When the band of the C-C stretch of CH bonded to two C (mixed with the C-C stretch of CH bonded to two C and Cu; the 2nd highest in wavenumber of 3 such; one mode per cell) at the reacting site after the step aniline → NHPh* + H* (aniline dissociates at a bond to H) on bare Cu(111) (0.9 nm² cell) is calculated with rev-vdW-DF2 (remark: not checked against measurements; the product may have lower forms), the per-cell infrared absorption intensity for light polarized normal to the surface is 0.1 km/mol. We ran rev-vdW-DF2 on the band of the Si-O stretch of OH bonded to Si (mixed with the motion of the slab's own bonds; 2 modes per cell) at the reacting site before the step O-HfI3* + H2S → O-HfI2(SH)* + HI (earlier: HfI4 binds at O-H and loses I as HI) on hydroxylated α-cristobalite SiO₂(101) (single silanols, 4.9 OH/nm²) (1.6 nm² supercell) (remark: not checked against measurements) and found that its per-cell infrared absorption intensity for light polarized normal to the surface is 12 km/mol. We ran r2SCAN+rVV10 on the band of the C-H stretch of CH3 bonded to N (the higher in wavenumber of 2 such; one mode per cell) at the reacting site after the step SiMe2(NMe2)2 → SiMe2(NMe2)* + NMe2* on bare m-HfO₂(1̄11) (1.3 nm² supercell) (remark: not checked against measurements; the product may have lower forms) and found that its per-cell infrared absorption intensity for light polarized normal to the surface is 0.4 km/mol. We ran rev-vdW-DF2 on the band of the rock of CH3 bonded to Si (mixed with the Si-O stretch of OH bonded to Si; the highest in wavenumber of 3 such; 3 modes per cell) at the reacting site after the step O-H* + SiMe3(NMe2) → O-SiMe3* + HNMe2 on 4H-SiC(0001), with one OH on each top Si atom (1.0 nm² cell) (remark: not checked against measurements; an idealized termination; the product may have lower forms) and found that its per-cell infrared absorption intensity for light polarized normal to the surface is 63 km/mol. When the band of the bend of CH bonded to two C and two Mo (mixed with the skeletal bend at CH bonded to two C and two Mo; the 7th highest in wavenumber of 7 such; 3 modes per cell) at the reacting site after the step RuCp2 → Ru(C5H5)* + C5H5* on clean (110) surface of molybdenum (1.1 nm² supercell) is calculated with rev-vdW-DF2 (remark: not checked against measurements; the product may have lower forms), the per-cell infrared absorption intensity for light polarized normal to the surface is 0.7 km/mol. We ran r2SCAN+rVV10 on the band of the in-plane vibration of H bonded to three Rh (the higher in wavenumber of 2 such; one mode per cell) at the reacting site before the step Et* + H* → C2H6 (earlier: C2H6 dissociates at a bond to H) on clean (111) surface of rhodium (1.0 nm² supercell) (remark: not checked against measurements) and found that its per-cell infrared absorption intensity for light polarized normal to the surface is 0.0 km/mol. When the band of the symmetric N-H stretch of weakly hydrogen-bonded NH2 bonded to Al (6 modes per cell) on AlN(10-10), with one NH2 on each top Al and one H on each top N (0.9 nm² cell) is calculated with r2SCAN+rVV10 (remark: not checked against measurements), the per-cell infrared absorption intensity for light polarized normal to the surface is 1.5 km/mol. We ran rev-vdW-DF2 on the band of the umbrella of CH3 bonded to Si (3 modes per cell) at the reacting site before the step O-SiMe3* + AlMe3 → O-AlMe2* + SiMe4 (earlier: SiMe3(NMe2) binds at O-H and loses NMe2 as HNMe2) on hydroxylated α-Al2O3(0001), with 15.3 bridging OH per nm² (1.4 nm² cell) (remark: not checked against measurements) and found that its per-cell infrared absorption intensity for light polarized normal to the surface is 28 km/mol. When the band of the bend of OH bonded to Ga and In (the highest in wavenumber of 3 such; one mode per cell) at the reacting site after the step O-H* + AlMe3 → O-AlMe2* + CH4 on amorphous InGaZnO4 with 6.9 OH per nm² (1.2 nm² cell) is calculated with r2SCAN+rVV10 (remark: not checked against measurements; one small patch, and a learned potential made the glass; the product may have lower forms), the per-cell infrared absorption intensity for light polarized normal to the surface is 6.1 km/mol. When the band of the Si-H stretch of SiH bonded to three Si (2 modes per cell) beside the reacting site before the step SiH2Cl2(g) → SiHCl2* + H* (at two bonded surface atoms (bare Si and bare Si)) on (110)-oriented silicon with hydrogen surface termination outside the reaction site (1.3 nm² supercell) is calculated with r2SCAN+rVV10 (remark: not checked against measurements), the per-cell infrared absorption intensity for light polarized normal to the surface is 20 km/mol. We ran DFT-PBEsol on the band of the antisymmetric N-H stretch of NH2 bonded to Si (one mode per cell) at the reacting site after the step N-H* + HfI4 → N-HfI3* + HI on β-Si3N4(0001) with 6.0 NH2 and 6.0 NH per nm² (1.5 nm² cell) (remark: not checked against measurements; the product may have lower forms; rough, from few k-points) and found that its infrared intensity per cell, sum of the two in-plane polarizations is 54 km/mol. We ran rev-vdW-DF2 on the band of the bend of OH bonded to three Ti (4 modes per cell) at the reacting site after the step O-H* + MoO2Cl2 → O-MoO2Cl* + HCl on TiN(111) with one monolayer of O continuing the lattice at the next N sites, every third O carrying H (0.9 nm² supercell) (remark: not checked against measurements; an idealized termination; the product may have lower forms) and found that its per-cell infrared absorption intensity for light polarized normal to the surface is 13 km/mol. We ran DFT-PBEsol on the band of the bend of SiH bonded to three Ru (mixed with the antisymmetric stretch of H bonded to Ru and Si; symmetric stretch of H bonded to Ru and Si; the higher in wavenumber of 2 such; one mode per cell) at the reacting site before the step SiH3* → SiH2* + H* (earlier: SiH4 dissociates at its bond to H) on bare Ru(0001) (1.0 nm² cell) (remark: not checked against measurements; other bonds also changed, which the equation doesn't show) and found that its per-cell infrared absorption intensity for light polarized normal to the surface is 0.0 km/mol. We ran DFT-PBEsol on the band of the umbrella of CH3 bonded to Si (3 modes per cell) at the reacting site after the step SiMe3(NMe2) → SiMe3* + NMe2* on W(110), with half a layer of O in threefold hollows (2×1) (1.1 nm² cell) (remark: not checked against measurements; the product may have lower forms) and found that its per-cell infrared absorption intensity for light polarized normal to the surface is 14 km/mol. When the band of the rock of SiH2 bonded to C and Ge (mixed with the rock of CH3 bonded to Si; one mode per cell) at the reacting site after the step SiH3CH3(g) → SiH2CH3* + H* (at the two atoms of one dimer (bare Ge and bare Ge)) on clean 2×1-reconstructed Ge(001) surface (2.6 nm² supercell) is calculated with rev-vdW-DF2 (remark: not checked against measurements; the product may have lower forms), the per-cell infrared absorption intensity for light polarized normal to the surface is 1.0 km/mol. We ran r2SCAN+rVV10 on the band of the rock of SiH3 bonded to Si (mixed with the motion of the slab's own bonds; 2 modes per cell) at the reacting site after the step SiH4(g) → SiH3* + H* (at the two atoms of one dimer (bare Si and bare Si)) on 2×1 reconstruction of clean Si₀.₂₅Ge₀.₇₅(001) (2.5 nm² supercell) (remark: not checked against measurements; the product may have lower forms) and found that its per-cell infrared absorption intensity for light polarized normal to the surface is 1.2 km/mol.